Computed values

bare TiN(100), MoO2Cl2 adsorbed on a full inhibitor layer of methanesulfonic acid (bound by MeSO3H → CH3SO3* + ½ H2; 5.6 per nm²), less one molecule per cell,, 1.78 nm² cell | rev-vdW-DF2//r²SCAN+rVV10 (remark: not checked against measurements; its electronic state is in doubt) | molecular adsorption energy (negative if bound) -1.19 eV
bare W(110), dimethylbis(methylcyclopentadienyl)hafnium adsorbed on a full inhibitor layer of acetylacetone (enol) (bound by Hacac → C5H7O2* + ½ H2; 2.7 per nm²), less one molecule per cell,, 1.48 nm² cell | optB88-vdW//r²SCAN+rVV10 (remark: not checked against measurements) | molecular adsorption energy (negative if bound) -1.22 eV
amorphous SiO₂ surface bearing 4.1 OH groups per nm², H2O adsorbed on a full inhibitor layer of CF3COOH (bound by CF3COOH + OH* → C2O2F3* + H2O; 3.4 per nm²), A = 1.45 nm² per cell | HSE06-D3(BJ)//r²SCAN+rVV10 (remark: r2SCAN+rVV10 missed its lab check on layers' densities and losses; one patch of a glass that a learned potential made; the slab has a lower form) | molecular adsorption energy (negative if bound) -0.52 eV
amorphous HfO₂ surface bearing 6.7 OH groups per nm², tetrakis(dimethylamido)hafnium adsorbed on a full inhibitor layer of (dimethylamino)dimethyl(3,3,3-trifluoropropyl)silane (bound by SiMe2(C2H4CF3)(NMe2) + H* → SiC5H10F3* + C2H7N; 1.7 per nm²), less one molecule per cell,, A = 1.19 nm² per cell | HSE06-D3(BJ)//r²SCAN+rVV10 (remark: not checked against measurements; one patch of a glass that a learned potential made) | molecular adsorption energy (negative if bound) -1.52 eV
bare Cu(111), tricarbonyl(trimethylenemethane)ruthenium adsorbed on a full inhibitor layer of thiophene (bound by thiophene → C4H3S* + ½ H2; 4.7 per nm²), less one molecule per cell,, 1.48 nm² cell | optB88-vdW//r²SCAN+rVV10 (remark: not checked against measurements; the inhibitors move aside, over an unknown barrier) | molecular adsorption energy (negative if bound) -0.89 eV
clean Ru(101̄0) surface, MoOCl4 adsorbed, A = 0.92 nm² per cell | RPBE//r²SCAN+rVV10 (remark: not checked against measurements; a bond of the adsorbed molecule is much longer than in the gas; its electronic state is in doubt; r2SCAN+rVV10's magnetism here may be an artefact) | molecular adsorption energy (negative if bound) -3.62 eV